1. lead moving along the O-Sn-O linkage formed by tin substitution for Si⁴⁺ in model D of the interface between Si(110) and SiO<sub>2</sub> (around site 28, Si-O-Si angles of 158° and 135°): PET-MAD (a learned potential) formation energy relative to the atom in crystalline Si -3.01 eV, migration barrier 2.85 eV
2. single P atom hopping along the O-Si⁴⁺-O unit at site 24, with Si-O-Si bond angles of 140° and 161°, in model C of the SiO<sub>2</sub>/Si(110) interface: PET-MAD (a learned potential) formation energy relative to the atom in crystalline Si 4.30 eV, energy change in the hop -2.18 eV
3. elementary diffusion step of germanium along O–Si(IV)–O at the SiO<sub>2</sub>/Si(110) interface with -0.1% applied strain (model A, around site 25, Si–O–Si bridge angles 143° and 147°): PET-MAD (a learned potential) formation energy relative to the atom in crystalline Si 3.93 eV, migration barrier 0.573 eV
4. C migration along Si¹⁺–O–Si⁴⁺ at the Si(110)/SiO<sub>2</sub> interface (model A, crossing 8, Si–O–Si angle 135°): PET-MAD (a learned potential) formation energy relative to the atom in crystalline Si 2.54 eV, energy change in the hop 2.02 eV
5. Be migration along the O–Ge–O path in amorphous SiO<sub>2</sub> with Ge substituted for Si⁴⁺ (model E, site 141, Si–O–Si angles 164° and 120°): PET-MAD (a learned potential) formation energy relative to the atom in crystalline Si -0.035 eV, migration barrier 0.913 eV
6. Si migration along Si³⁺–O–Si⁴⁺ at the Si(110)/SiO<sub>2</sub> interface under -0.1% strain (model A, crossing 1, Si–O–Si angle 125°): r²SCAN (CP2K, on a learned potential's structure) formation energy relative to the atom in crystalline Si 3.09 eV, energy change in the hop 0.308 eV, migration barrier 0.358 eV
7. arsenic diffusion step along Si⁰–Si¹⁺–O in SiO<sub>2</sub>/Si(111) interface model A (entry 36, d(Si–Si) = 2.37 Å, ∠Si–O–Si = 139°) at strain ε = +0.4%: HSE06 (CP2K, on a learned potential's structure) formation energy relative to the atom in crystalline Si 1.42 eV, energy change in the hop 2.62 eV